Simulation summary

Dy2GaSn (P21/m); Meep, on r²SCAN+rVV10; WGP ER (λ = 193 nm) 17.8 dB; pass-axis transmittance of the wire grid at 193 nm 32 %
stannite CdCu2SnTe4, gap: HSE06, wavelength: 193, period: 100, width: 30, height: 150; Meep, on r²SCAN+rVV10 with the gap of HSE06; WGP ER (λ = 193 nm) 23.5 dB; pass-axis transmittance of the wire grid at 193 nm 30 %
CHo6Tl2 (Fm-3m); Meep, on r²SCAN; WGP ER (λ = 193 nm) 6.8 dB; pass-axis transmittance of the wire grid at 193 nm 23 %
BaCu2La2O6 (I4/mmm); Meep, on r²SCAN+U with the gap of HSE06; WGP ER (λ = 193 nm) 12.2 dB; pass-axis transmittance of the wire grid at 193 nm 48 %
B2Ir5Mg2Ni (P4/mbm); Meep, on r²SCAN; WGP ER (λ = 193 nm) 22.3 dB; pass-axis transmittance of the wire grid at 193 nm 28 %
CaCu7O12 (Im-3); Meep, on r²SCAN; WGP ER (λ = 193 nm) -1.4 dB; pass-axis transmittance of the wire grid at 193 nm 23 %
CuMg7O8 (P4/mmm); Meep, on r²SCAN+U with the gap of HSE06; WGP ER (λ = 193 nm) 1.2 dB; pass-axis transmittance of the wire grid at 193 nm 89 %
As4Sc8Se3 (C2/m); Meep, on r²SCAN; WGP ER (λ = 193 nm) 20.6 dB; pass-axis transmittance of the wire grid at 193 nm 28 %
AlCNSi (P3m1), gap: HSE06, wavelength: 193, period: 100, width: 30, height: 150; an index that was given by hand (remark: with an index that was given by hand); WGP ER (λ = 193 nm) 24.7 dB; pass-axis transmittance of the wire grid at 193 nm 17 %; n_film(193 nm) 4.20; Im(ñ) of the film at 193 nm 0.71
AlB2-type B2Ti; Meep, on r²SCAN; WGP ER (λ = 193 nm) 25.3 dB; pass-axis transmittance of the wire grid at 193 nm 28 %
HgCr2O4 (Fd-3m); Meep, on r²SCAN+U with the gap of HSE06; WGP ER (λ = 193 nm) 28.8 dB; pass-axis transmittance of the wire grid at 193 nm 29 %
Magnéli phase O11V6; Meep, on r²SCAN+rVV10; WGP ER (λ = 193 nm) 42.8 dB; pass-axis transmittance of the wire grid at 193 nm 28 %